r2SCAN+rVV10 predicts that aluminum phosphide (110) (F-43m) deposited on Ba2BiSbO6 (10-11) (R-3) has a work per unit area to separate the interface into two free surfaces of 0.826 J m-2, a minimum interfacial distance of 1.75 Å and an interface dipole of 1.96 eV.
r2SCAN+rVV10 predicts that molybdenum phosphide (10-10) (P-6m2) deposited on barium metasilicate (001) (P2_12_12_1) (remark: this method failed a lab check: work of separation) has a work per unit area to separate the interface into two free surfaces of 0.530 J m-2.
r2SCAN+rVV10 gives molybdenum (100) (Im-3m) deposited on trimolybdenum silicide (100) (Pm-3n) a work per unit area to separate the interface into two free surfaces of 5.00 J m-2, a minimum interfacial distance of 2.45 Å and a contact potential across the interface of -0.0137 eV.
r2SCAN+rVV10 predicts that niobium-germanium (110) (Pm-3n) deposited on tungsten carbide (10-10) (P-6m2) has a work per unit area to separate the interface into two free surfaces of 4.85 J m-2, a minimum interfacial distance of 2.04 Å and a contact potential across the interface of -1.76 eV.
r2SCAN+rVV10 predicts that Fd-3m Si(100) on R-3 BaSnF6(10-10) has a work per unit area to separate the interface into two free surfaces of 0.376 J m-2, a minimum interfacial distance of 1.83 Å and an interface dipole of 1.19 eV.
r2SCAN+rVV10 gives Fm-3m Pt(100) on P42/n Zr3Si(100) a work per unit area to separate the interface into two free surfaces of 5.65 J m-2, a minimum interfacial distance of 2.40 Å and a contact potential across the interface of 2.27 eV.
r2SCAN+rVV10 predicts that Pm-3m Ba3SnO(110) on P63/mmc Ta2GaC(0001) has a work per unit area to separate the interface into two free surfaces of 1.66 J m-2, a minimum interfacial distance of 2.57 Å and a contact potential across the interface of -2.68 eV.
r2SCAN+rVV10 predicts that silver (111) (Fm-3m) deposited on SrN2O6 (111) (Pa-3) (remark: this method failed a lab check: work of separation) has a work per unit area to separate the interface into two free surfaces of 0.330 J m-2.